Au5Zn2Al2 [C2/m, No. 12], (001) facet, 10.4 Å thin film by HSE (remark: doubtful: it includes the strain energy of another functional's geometry) => γ_surf 0.65 J m-2
TaNb2Ge6 [C222, No. 21], (001) facet, 20.2 Å thin film by HSE (remark: doubtful: it includes the strain energy of another functional's geometry) => γ_surf 1.99 J m-2
WRhPt [Imm2, No. 44], (100) facet, 6.8 Å thin film by vdW-DF3-opt1 (remark: doubtful: it includes the strain energy of another functional's geometry) => γ_surf 3.05 J m-2
Cu7Al3 [C2/m, No. 12], (110) facet, 14.3 Å thin film by HSE (remark: doubtful: it includes the strain energy of another functional's geometry) => γ_surf 1.55 J m-2
SrPtWO6 [P312], (11-20) surface, 10.5 Å film by DFT-LDA (remark: doubtful: it includes the strain energy of another functional's geometry) => γ_surf 1.27 J m-2
avogadrite (KBF4) [Pnma, No. 62], (100) facet, 13.0 Å thin film by r2SCAN+rVV10 => γ_surf 0.36 J m-2
VCr5 [Cmmm, No. 65], (010) facet, 12.0 Å thin film by r²SCAN => γ_surf 3.55 J m-2
NiCu2Al [R3m, No. 160], (11-20) facet, 3.9 Å thin film by HSE (remark: doubtful: it includes the strain energy of another functional's geometry) => γ_surf 1.60 J m-2
Sc2SbTe [R-3m, No. 166], (11-20) facet, 4.1 Å thin film by r2SCAN+SOC (remark: doubtful: it includes the strain energy of another functional's geometry) => γ_surf 0.79 J m-2
Pd2CuAl [I4/mmm, No. 139], (100) facet, 8.0 Å thin film by vdW-DF2 (remark: doubtful: it includes the strain energy of another functional's geometry) => γ_surf 1.12 J m-2
Ta4Nb3 [R-3m, No. 166], (0001) facet, 6.6 Å thin film by PET-OMAD-S (machine-learned potential) => γ_surf 2.71 J m-2
pyrite-type PbO2, (110) facet, 7.6 Å thin film by r²SCAN => γ_surf 1.08 J m-2